At the PET-OMAD-S (machine-learned potential) level, Ti2Ta5Mo [I4/mmm] shows a frequency of the lowest Γ-point optical mode (negative values denote imaginary frequencies) of 48.30 cm⁻¹. According to DFT-PBEsol, the potassium silver telluride KAgTe [#187] has a frequency of the lowest Γ-point optical mode (negative values denote imaginary frequencies) of 58.00 cm⁻¹. At the MACE-MPA-0 (machine-learned potential) level, Ta2WMoN4 [Pmm2] shows a frequency of the lowest Γ-point optical mode (negative values denote imaginary frequencies) of 85.38 cm⁻¹. At the DFT-PBEsol level, the lanthanum rhodium aluminum silicide La2Rh2AlSi [#99] (fixed La2Co2AlSi cell) shows a frequency of the lowest Γ-point optical mode (negative values denote imaginary frequencies) of 94.99 cm⁻¹. According to rVV10, In3GaSe3S [#160] ([1-100], [0001] shear strain component = +1.5%) has a frequency of the lowest Γ-point optical mode (negative values denote imaginary frequencies) of 16.68 cm⁻¹. According to DFT-r2SCAN, the strontium scandium niobium oxide Sr2ScNbO6 [#225] has a frequency of the lowest Γ-point optical mode (negative values denote imaginary frequencies) of -151.2 cm⁻¹. According to DFT-r2SCAN, Co2Si [Fm-3m] (+2% biaxial strain in the (001) plane, other dimensions held) has a frequency of the lowest Γ-point optical mode (negative values denote imaginary frequencies) of 209.5 cm⁻¹. At the DFT (LDA) level, LiYCu4 intermetallic [#216] shows a frequency of the lowest Γ-point optical mode (negative values denote imaginary frequencies) of 137.3 cm⁻¹. At the DFT-r2SCAN level, In3NSb2 [#156] shows a frequency of the lowest Γ-point optical mode (negative values denote imaginary frequencies) of 28.29 cm⁻¹. According to PET-MAD-S 1.6 (machine-learned potential), Na2NiZnO4 [P2/m] has a frequency of the lowest Γ-point optical mode (negative values denote imaginary frequencies) of 145.2 cm⁻¹. According to DFT-r2SCAN, YCuS2 [R-3m] has a frequency of the lowest Γ-point optical mode (negative values denote imaginary frequencies) of 72.71 cm⁻¹, a mean clamped-ion dielectric constant of 5.265, a directionally averaged long-wavelength refractive index of 2.295 and a birefringence Δn (ne − no) of 0.193. According to DFT-PBEsol, NiAgIn4 [P4/mmm] has a frequency of the lowest Γ-point optical mode (negative values denote imaginary frequencies) of 73.83 cm⁻¹, an ab-plane electron-phonon resistivity at 300 K of 6.468 μΩ·cm, a c-axis ρe-ph at 300 K of 8.760 μΩ·cm, a total EPC strength λ of 0.299 and an electron mean free path λ (300 K) of 15.75 nm. At the PET-OMat-S (machine-learned potential) level, Ag2BiAsO6 [#5] (-1.2% strain applied along the [100] axis) shows a frequency of the lowest Γ-point optical mode (negative values denote imaginary frequencies) of 57.88 cm⁻¹. According to LC-ωPBE, Cu2GaBS4 [#82] (ε = +4.5% along [100], all other strain components zero) has a frequency of the lowest Γ-point optical mode (negative values denote imaginary frequencies) of 84.48 cm⁻¹. According to PET-OMAD-S (machine-learned potential), BaMgPd2Cd2 intermetallic [#164] has a frequency of the lowest Γ-point optical mode (negative values denote imaginary frequencies) of 30.10 cm⁻¹. At the DFT-r2SCAN level, L12 Pd3Sn ((001)-plane biaxial strain: +3.6%) shows a frequency of the lowest Γ-point optical mode (negative values denote imaginary frequencies) of 73.37 cm⁻¹.